Calculations on LuCuSn (P6$_3$/mmc) (r2SCAN lattice parameters and atomic positions) with r2SCAN + Boltzmann transport with a constant mean free path (remark: this method missed its lab check; the mean Hall coefficient's sign depends on the scattering that is assumed; the bands' parts of the mean Hall coefficient nearly cancel, so unequal scattering could change even its sign) yield an ordinary weak-field Hall coefficient at 295 K (negative if electron-like) (field along a) of -0.911 ×10⁻¹⁰ m³/C, an ordinary weak-field Hall coefficient at 295 K (negative if electron-like) (field along c) of -1.02 ×10⁻¹⁰ m³/C and an ordinary weak-field Hall coefficient at 295 K (negative if electron-like) (averaged over directions) of -0.947 ×10⁻¹⁰ m³/C. With HSE06 + Boltzmann transport with a constant mean free path, we obtain for ScPtSi (Pnma) (r²SCAN meta-GGA geometry, axes labelled c, a, b from longest to shortest) (remark: the same calculation in r2SCAN missed its lab check; so anisotropic that a polycrystal's value can lie far from the mean) an ordinary weak-field Hall coefficient at 295 K (negative if electron-like) (field along a) of 3.73 ×10⁻¹⁰ m³/C, an ordinary weak-field Hall coefficient at 295 K (negative if electron-like) (field along b) of 3.67 ×10⁻¹⁰ m³/C, an ordinary weak-field Hall coefficient at 295 K (negative if electron-like) (field along c) of 3.16 ×10⁻¹⁰ m³/C and an ordinary weak-field Hall coefficient at 295 K (negative if electron-like) (averaged over directions) of 3.52 ×10⁻¹⁰ m³/C. With LAK + Boltzmann transport with a constant relaxation time, we obtain for SrAu$_2$Si$_2$ (I4/mmm) (r2SCAN lattice parameters and atomic positions) (remark: the same calculation in r2SCAN missed its lab check on Hall coefficients for a constant mean free path) an ordinary weak-field Hall coefficient at 295 K (negative if electron-like) (field along a) of 0.178 ×10⁻¹⁰ m³/C, an ordinary weak-field Hall coefficient at 295 K (negative if electron-like) (field along c) of -0.580 ×10⁻¹⁰ m³/C and an ordinary weak-field Hall coefficient at 295 K (negative if electron-like) (averaged over directions) of -0.075 ×10⁻¹⁰ m³/C. Calculations on TaOsTe$_4$ (Pmn2$_1$) (r2SCAN-optimized geometry with lattice parameters a < b < c) with PBEsol + Boltzmann transport with a constant relaxation time (remark: the same calculation in r2SCAN missed its lab check on Hall coefficients for a constant mean free path; without dispersion, so weakly bound layers or chains may lie too far apart; so anisotropic that a polycrystal's value can lie far from the mean) yield an ordinary weak-field Hall coefficient at 295 K (negative if electron-like) (field along a) of 22.1 ×10⁻¹⁰ m³/C, an ordinary weak-field Hall coefficient at 295 K (negative if electron-like) (field along b) of 15.2 ×10⁻¹⁰ m³/C, an ordinary weak-field Hall coefficient at 295 K (negative if electron-like) (field along c) of 10.4 ×10⁻¹⁰ m³/C and an ordinary weak-field Hall coefficient at 295 K (negative if electron-like) (averaged over directions) of 15.9 ×10⁻¹⁰ m³/C. With PBEsol + Boltzmann transport with a constant relaxation time, we obtain for L21 Ni$_2$ZrIn (r2SCAN lattice parameters and atomic positions) (remark: the same calculation in r2SCAN missed its lab check on Hall coefficients for a constant mean free path; the mean Hall coefficient's sign depends on the scattering that is assumed) an ordinary weak-field Hall coefficient at 295 K (negative if electron-like) of 0.082 ×10⁻¹⁰ m³/C. Calculations on Re2SbO6 (C2/c) (r2SCAN structure, axes b < c < a) with r2SCAN + Boltzmann transport with a constant relaxation time (remark: this method missed its lab check on Hall coefficients for a constant mean free path; so anisotropic that a polycrystal's value can lie far from the mean; numerically unsure, as it hardly conducts in one direction) yield an ordinary weak-field Hall coefficient at 295 K (negative if electron-like) (averaged over directions) of -5.68 ×10⁻¹⁰ m³/C. With LAK + Boltzmann transport with a constant relaxation time, we obtain for epsilon-TiH$_2$ (r2SCAN lattice parameters and atomic positions) (remark: the same calculation in r2SCAN missed its lab check on Hall coefficients for a constant mean free path) an ordinary weak-field Hall coefficient at 295 K (negative if electron-like) (field along a) of -3.28 ×10⁻¹⁰ m³/C, an ordinary weak-field Hall coefficient at 295 K (negative if electron-like) (field along c) of -7.14 ×10⁻¹⁰ m³/C and an ordinary weak-field Hall coefficient at 295 K (negative if electron-like) (averaged over directions) of -4.57 ×10⁻¹⁰ m³/C. With PBEsol + Boltzmann transport with a constant relaxation time, we obtain for SrPdTl2 (Cmcm) (r2SCAN structure, axes a < c < b) (remark: the same calculation in r2SCAN missed its lab check on Hall coefficients for a constant mean free path; a component's sign depends on the scattering that is assumed) an ordinary weak-field Hall coefficient at 295 K (negative if electron-like) (field along a) of -1.27 ×10⁻¹⁰ m³/C, an ordinary weak-field Hall coefficient at 295 K (negative if electron-like) (field along b) of 1.14 ×10⁻¹⁰ m³/C, an ordinary weak-field Hall coefficient at 295 K (negative if electron-like) (field along c) of -0.325 ×10⁻¹⁰ m³/C and an ordinary weak-field Hall coefficient at 295 K (negative if electron-like) (averaged over directions) of -0.151 ×10⁻¹⁰ m³/C.